First-principles data

r2SCAN predicts that the 9 O atoms (those within 4 Å of the defect) at an O vacancy holding one H (charge -1; as H on metal; the missing O was bonded to 2 In and 1 Ga; nearest metals Ga at 1.9 Å, In at 2.0 Å, In at 3.1 Å, Zn at 3.1 Å and In at 3.8 Å) in reduced-density amorphous InGaZnO4 (ρ = 4.75 g cm⁻³) (remark: not checked against measurements; a learned potential made the glass; it may ionize in a larger cell; metals trap two of the electrons, and in HSE06 such forms are almost never as stable as charge +1; without the cell's charged background, about 0.2 eV higher per unit of positive charge) has a mean initial-state O 1s core-level shift (CLS) in binding energy vs. the same atoms without the defect of 0.00 eV.